Computed values

compound, system, functional, remark, oxygen-17 quadrupolar coupling C_Q [MHz]
a-InGaZnO₄ at a low density of 5.53 g/cm³, "O atom (bonded to 1 Ga and 3 Zn at 1.84 to 2.14 Å), melt-quench model no. 4, without defects", LAK on r²SCAN geometries, such values missed their lab check; a learned potential made the glass, -4.08